Simulation summary

Fe₂CoCuN in #123
functional: DFT-r2SCAN
main component V_zz of the EFG tensor at Cu: -1.40 ×10²¹ V/m²
quadrupole asymmetry parameter for copper: 0.00
Cu quadrupolar coupling constant C_Q (absolute value): 7.47 MHz
highest ν_NQR(Cu): 3.74 MHz
main component V_zz of the EFG tensor at N: 0.32 ×10²¹ V/m²
quadrupole asymmetry parameter for nitrogen: 0.00

CaZrZn17 in R3m
functional: DFT-r2SCAN
main component V_zz of the EFG tensor at Ca: 0.22 ×10²¹ V/m²
quadrupole asymmetry parameter for calcium: 0.00
Ca quadrupolar coupling constant C_Q (absolute value): 0.216 MHz
highest ν_NQR(Ca): 0.046 MHz
main component V_zz of the EFG tensor at Zr: -0.33 ×10²¹ V/m²
quadrupole asymmetry parameter for zirconium: 0.00

Ta₁₀Ga₆N in #162
functional: DFT-r2SCAN
main component V_zz of the EFG tensor at Ga: -7.40 ×10²¹ V/m²
quadrupole asymmetry parameter for gallium: 0.83
Ga quadrupolar coupling constant C_Q (absolute value): 30.6 MHz
highest ν_NQR(Ga): 17.0 MHz
main component V_zz of the EFG tensor at N: 0.24 ×10²¹ V/m²
quadrupole asymmetry parameter for nitrogen: 0.00

MgMnV(PO4)2F2 in P1
functional: r2SCAN+U
main component V_zz of the EFG tensor at Mg: -1.29 ×10²¹ V/m²
quadrupole asymmetry parameter for magnesium: 0.25
Mg quadrupolar coupling constant C_Q (absolute value): 6.22 MHz
highest ν_NQR(Mg): 1.84 MHz
main component V_zz of the EFG tensor at Mn: 4.94 ×10²¹ V/m²
quadrupole asymmetry parameter for manganese: 0.56

Ba3Sc2TeO9 in P63mc
functional: DFT-r2SCAN
main component V_zz of the EFG tensor at Te: -1.21 ×10²¹ V/m²
quadrupole asymmetry parameter for tellurium: 0.00

Cs₂TlPb₂F₇ in #12
functional: DFT-r2SCAN
main component V_zz of the EFG tensor at Pb: -7.07 ×10²¹ V/m²
quadrupole asymmetry parameter for lead: 0.52

C₃H₃BrN₂ in #14
functional: r2SCAN+rVV10
main component V_zz of the EFG tensor at Br: 75.5 ×10²¹ V/m²
quadrupole asymmetry parameter for bromine: 0.03
Br quadrupolar coupling constant C_Q (absolute value): 563 MHz
highest ν_NQR(Br): 282 MHz

Rb₂CuMgCl₅ in #36
functional: r2SCAN+rVV10
main component V_zz of the EFG tensor at Cu: 7.75 ×10²¹ V/m²
quadrupole asymmetry parameter for copper: 0.27
Cu quadrupolar coupling constant C_Q (absolute value): 41.2 MHz
highest ν_NQR(Cu): 20.9 MHz
main component V_zz of the EFG tensor at Mg: -0.97 ×10²¹ V/m²
quadrupole asymmetry parameter for magnesium: 0.71

nordenskiöldine (CaSn(BO₃)₂)
functional: DFT-r2SCAN
main component V_zz of the EFG tensor at B: 2.76 ×10²¹ V/m²
quadrupole asymmetry parameter for boron: 0.00
B quadrupolar coupling constant C_Q (absolute value): 2.71 MHz
highest ν_NQR(B): 1.36 MHz
main component V_zz of the EFG tensor at O: -7.50 ×10²¹ V/m²
quadrupole asymmetry parameter for oxygen: 1

V₂MnFeIr₂Al₂ in #115
functional: DFT-r2SCAN
main component V_zz of the EFG tensor at V: -0.11 ×10²¹ V/m²
quadrupole asymmetry parameter for vanadium: 0.97
V quadrupolar coupling constant C_Q (absolute value): 0.142 MHz
highest ν_NQR(V): 0.027 MHz
main component V_zz of the EFG tensor at Mn: -0.12 ×10²¹ V/m²
quadrupole asymmetry parameter for manganese: 0.00

Ac3O4At in P4/mmm
functional: DFT-r2SCAN
main component V_zz of the EFG tensor at O: -0.82 ×10²¹ V/m²
quadrupole asymmetry parameter for oxygen: 0.05
O quadrupolar coupling constant C_Q (absolute value): 0.509 MHz
highest ν_NQR(O): 0.153 MHz
main component V_zz of the EFG tensor at At: -1.58 ×10²¹ V/m²
quadrupole asymmetry parameter for astatine: 0.00

PdPt₂In₄ in #166
functional: DFT-r2SCAN
main component V_zz of the EFG tensor at Pd: -13.1 ×10²¹ V/m²
quadrupole asymmetry parameter for palladium: 0.00
Pd quadrupolar coupling constant C_Q (absolute value): 209 MHz
highest ν_NQR(Pd): 62.6 MHz